Simulation summary

compound  system  theory  remark  log10 of the net rate per site in s⁻¹ at 150 °C, ignoring competing reactions  log10 of the net rate per site in s⁻¹ at 250 °C, ignoring competing reactions  log10 of the net rate per site in s⁻¹ at 350 °C, ignoring competing reactions
amorphous SiO2 with 4.1 OH per nm²  reaction O-[C4H12NSi]* + HfCp(OMe)3 → O-Hf(C5H5)(OMe)2* + [C4H12NSi]OMe (HfCp(OMe)3 = (cyclopentadienyl)trimethoxohafnium) at a full inhibitor layer of bis(dimethylamino)dimethylsilane (bound by SiMe2(NMe2)2 + H* → SiC4H12N* + C2H7N; 2.1 per nm²), 1.45 nm² cell, gas at 10 Pa  transition-state theory on HSE06-D3(BJ)//r2SCAN+rVV10  not checked against measurements; an unconfirmed saddle; one patch of a glass that a learned potential made; the separated products may be too high; the slab has a lower form; with estimated vibrations  -19.2  -16.7  -15.0
clean (100)-oriented TiN surface  reaction [C5H4N]* + Ru(chd)(CO)3 → [C5H4N]Ru(chd)(CO)2* + CO (Ru(chd)(CO)3 = tricarbonyl(1,3-cyclohexadiene)ruthenium) at a full inhibitor layer of pyridine (bound by pyridine → C5H4N* + ½ H2; 4.5 per nm²), less one molecule per cell,, at a gas pressure of 10 Pa, in a 1.78 nm² simulation cell  transition-state theory on r2SCAN+rVV10  not checked against measurements; a by-product's leaving isn't counted; a spectator ligand has slipped on or left its metal; from a constrained structure, not a true saddle; other bonds change too; with estimated vibrations  -26.6  -22.1  -18.9